Calculations on a film, in (110) orientation, of PdNi4 (~9 Å slab cut parallel to {100} of the cubic parent structure, with Fe occupying the outermost Pd sites) with HISS yield a theoretical E_gap of 0.00 eV.

With HSE06, we obtain for Ta2C (tantalum hemicarbide) in P-31m a theoretical E_gap of 0.00 eV. When Ta2C (hexagonal L'3 type, P63/mmc) is measured, the band gap is 0 eV (a metal, no gap).

Calculations on Cu2FeSnS4 (CFTS) in P-42m with HSE06 yield a theoretical E_gap of 0.85 eV. In experiments on Cu2FeSnS4 (I-42m), the band gap is 1.52 eV (powder, flower-like particles, microwave synthesis).

Calculations on a film, in (100) orientation, of TaNb2W2Mo (ca. 10 Å thick, in the ordered crystal's own setting) with HSE06 yield a theoretical E_gap of 0.00 eV.